DFT results

CdHgSe₂ (R3m) / PET-OMat-S (machine-learned potential) / elastic constant C44 12.52 GPa / Poisson's ratio (Hill average) 0.348 / longitudinal speed of sound in a polycrystal 3.100 km/s / transverse speed of sound in a polycrystal 1.498 km/s / elastic Debye temperature 160.7 K
SnGe₂SiO₈ (P2/m), biaxially strained by -0.5% in the (001) plane / rigid-ion Morse (force field) / volume 9.7 Å³/atom
MnFe₂ (Fmmm), +4.5% shear, axes [001] and [100] / AM05 / density of states within about 0.2 eV of the Fermi level 1.188 states/eV per atom / mean Fermi velocity 2.800 10⁵ m/s / spin polarisation near the Fermi level 49.72 % / largest spin moment on one atom 2.264 μB
Tm₂Co₃Sn (P6₃/mmc) / GGA-PBE / energy of formation -0.33 eV/atom
Ta₃SbO₁₀ (Pm), -1.6% uniaxial strain parallel to [100] / GGA-PBEsol / calculated smallest direct gap 2.232 eV
GeSiO₄ (P-42₁m), biaxially strained by +1% in the (001) plane / rigid-ion Morse (force field) / volume 9.0 Å³/atom
Mo₃NbS₈ (P-6m2) / DFT-LDA / energy of formation -1.22 eV/atom
Sb₂SeTe₂, two-dimensional structure / PW91 / mean electron mass 0.10 m_e
Pt₇FeNi₈ (Fmmm) / DFT-LDA (remark: doubtful: it includes the strain energy of another functional's geometry) / energy of formation -0.03 eV/atom
RuCo2PtAl4 (Cmmm), -0.5% biaxial strain in the (001) plane / GGA-PBEsol / volume 12.4 Å³/atom
Sr₂VSnS₆ (P-3m1), under an applied pressure of 4.5 GPa / GGA-PBEsol / volume 20.2 Å³/atom
CsSrClI₂ (P4/mmm) / GGA-PBE / density 3.497 g/cm³ / mean distance to the nearest neighbour 3.304 Å / lattice constant a 6.548 Å / lattice constant c 5.646 Å / mean distance from the Sr site to its 6 nearest neighbours 3.124 Å
Cu2NbN2Br (P-6m2), +1.5% biaxial strain in the (10-10) plane / DFT-LDA / volume 12.7 Å³/atom
scheelite-type barium tungsten oxide (I4₁/a) / r2SCAN meta-GGA / volume 16.9 Å³/atom
Zr₂HfO₆ (P-3m1), under an applied pressure of 10 GPa / GGA-PBE / hole mass (harmonic mean over directions) 0.712 m_e
BiSb₅Se₃Te₆, two-dimensional structure, uniaxially strained by +0.75% along a shortest lattice vector / revPBE+D3(BJ) / calculated smallest direct gap 0.956 eV
ScIn2GaO6 (R3), -1.2% biaxial strain in the (0001) plane / HSE06 hybrid DFT / calculated smallest direct gap 3.970 eV
AuAg3In (R3m) / rSCAN (remark: doubtful: it includes the strain energy of another functional's geometry) / energy of formation 0.02 eV/atom
MgZnW₂O₈ (P2), biaxially strained by +2% in the (001) plane, cell otherwise fixed / GGA-PBEsol / calculated band gap 2.92 eV
InAlMgO4 (R3m), +1.5% shear strain between [11-20] and [0001] / GGA-PBE / mean electron mass 0.30 m_e
RbCuTiN₂ (P-4m2) / r2SCAN meta-GGA / lattice constant a 3.587 Å / lattice constant c 6.504 Å / density 4.464 g/cm³ / mean distance to the nearest neighbour 2.203 Å / shortest distance from Rb to its first shell of neighbours 2.932 Å / longest distance from Rb to its first shell of neighbours 3.587 Å
MgBe₂N₂ (P-3m1) / DFT-LDA / lowest optical phonon at the zone centre (negative if imaginary) 334.2 cm⁻¹ / mean electronic relative permittivity 4.595 / long-wavelength refractive index (mean over directions) 2.144 / birefringence (extraordinary less ordinary index) 0.074
Si₅C₃Ge₂ (R3m) / PET-MAD-S 1.6 (machine-learned potential) / lowest optical phonon at the zone centre (negative if imaginary) 74.49 cm⁻¹
monoclinic hafnium dioxide / LAK (remark: doubtful: it includes the strain energy of another functional's geometry) / energy of formation -3.94 eV/atom; vs measured: formation enthalpy -1144 kJ/mol, or -3.953 eV/atom (monoclinic)